First-principles data

Q: What does r2SCAN+D3(BJ) give for GaInP₂ in Cmmm (pressurized to 1.5 GPa)?
A: The volume is 23.4 A^3/atom.

Task: estimate the r²SCAN result for Sc3TiN4 in Cmmm.
Answer: ρ(300 K) 14.9 μΩ·cm

Task: estimate the r2SCAN+D3(BJ) result for AsSI in P2₁/m (same cell size and shape as AsSBr) (remark: without LO-TO splitting).
Answer: top zone-centre optical mode 333 1/cm

Task: estimate the GGA-PBEsol result for wolframite TaInO₄ in P2/c (uniaxial [010] strain of +1%, laterally clamped).
Answer: theoretical energy gap 3.60 eV

Task: estimate the PBE0-1/3 result for P₂Te₅ in Fdd2.
Answer: theoretical energy gap 2.12 eV

Task: estimate the r²SCAN result for Cu₆TeSe₆ in R3̄m.
Answer: softest optical mode frequency at q = 0 (negative if unstable) 40.03 1/cm

Q: What does GGA-PBEsol give for TiTa2B4 in Immm?
A: The bulk modulus is 289 GPa.

Q: What does GGA-PBEsol give for Ru₂Re in P6₃/mmc?
A: The bulk modulus is 361 GPa.

Q: What does vdW-DF2 give for AlGaB₂P₄ in Amm2 (-2% (001) biaxial strain)?
A: The volume is 16.3 A^3/atom.

Task: estimate the GGA-PBEsol result for BeNaAs in P6̄m2.
Answer: C13 4.29 GPa, C33 63.78 GPa, C44 10.45 GPa and Poisson's ratio (Hill) 0.240

Q: What does WC give for InAg₂NaCl₆ in R3 (-4.5% (0001) biaxial strain)?
A: The volume is 23.1 A^3/atom.

Task: estimate the MACE-MPA-0 (machine-learned potential) result for Ta₄Hf in C2/m.
Answer: volume 19.0 A^3/atom

Q: What does HSE give for Tl2PdCl3Br in Amm2 (+0.8% uniaxial strain along [001])?
A: The theoretical direct band gap is 2.641 eV.

Task: estimate the GGA-PBEsol result for Ga₅C₃N in P6₃mc.
Answer: ΔEf 0.29 eV per atom

Q: What does r²SCAN give for Al₂ZnO₄ spinel?
A: The softest optical mode frequency at q = 0 (negative if unstable) is 193.4 1/cm, the average high-frequency dielectric constant is 3.223, the polarization-averaged long-wavelength refractive index is 1.795 and the signed birefringence (nε − nω) is 0.000.
When it is measured, the refractive index is 1.805 (spinel, at 589 nm, artificial).

Q: What does PET-OMat-S (machine-learned potential) give for CrZr₅ in Cmmm (remark: doubtful: it relaxed to a cell whose proportions differ from the given one's by over 8%)?
A: The bulk modulus is 90 GPa.

Q: What does GGA-PBEsol give for In₂Te in C2/m (biaxially strained by -4.5% in the (001) plane, cell otherwise fixed)?
A: The theoretical energy gap is 0.00 eV.

Q: What does HSE give for Heusler InNi₂Ti?
A: The softest optical mode frequency at q = 0 (negative if unstable) is 104.1 1/cm.

Q: What does DFT-LDA give for CoTiSi in P4/nmm (pressurized to 10 GPa)?
A: The theoretical energy gap is 0.00 eV.

Q: What does rSCAN give for HfBe₅ in P6/mmm?
A: The volume is 10.1 A^3/atom.

Q: What does PET-OMAD-S (machine-learned potential) give for GaHg₂CsSe₄ in I222?
A: The volume is 31.3 A^3/atom.

Q: What does HISS give for AgZnVO4 in I-4 (-0.8% biaxial strain in the (100) plane) (remark: without LO-TO splitting)?
A: The top zone-centre optical mode is 927 1/cm.

Task: estimate the r²SCAN result for TlHfS2Cl in P21/m (+1.5% uniaxial strain along [010]).
Answer: theoretical energy gap 1.75 eV

Q: What does AM05 give for La₄Ba₃Se₉ in R3 (remark: doubtful)?
A: The direction-averaged hole mass mh (harmonic mean) is 2.101 m_0.

Q: What does r²SCAN give for SnIrSc₂ in P4/mmm?
A: The volume is 19.7 A^3/atom.

Task: estimate the GGA-PBEsol result for Cd₂KRbSb₂ in P3̄m1.
Answer: ΔEf -0.36 eV per atom

Q: What does rVV10 give for Zr₃Te₅Se in R3?
A: The softest optical mode frequency at q = 0 (negative if unstable) is 65.59 1/cm.

Task: estimate the mBEEF result for FeW in Cmmm.
Answer: theoretical energy gap 0.00 eV

Q: What does r²SCAN give for RuNbAs in F4̄3m?
A: The ρ is 8.543 g/cm³, the average nearest-neighbor distance is 2.570 angstrom, the lattice parameter a is 5.935 angstrom and the ⟨dNN⟩ (As site, 4-fold coordination) is 2.570 angstrom.

Task: estimate the r²SCAN result for fcc Cu.
Answer: density of electronic states g(E) within roughly 0.2 eV on either side of the Fermi level 0.286 states/eV per atom, mean Fermi speed 11.39 10⁵ m/s, Drude plasma energy ħω_p averaged over directions 9.268 eV and ρ × λ (directional average) 6.564 10⁻¹⁶ Ω m²
In experiments on Cu (Fm-3m), the plasma energy is 9.3 eV (bulk, Drude parameter).

Q: What does SCAN give for Ga₃NiLa in I4mm (remark: doubtful: it includes the strain energy of another functional's geometry)?
A: The ΔEf is -0.71 eV per atom.

Q: What does HSE give for Ni₂TiGe in P6₃/mmc (remark: doubtful: it includes the strain energy of another functional's geometry)?
A: The ΔEf is -0.57 eV per atom.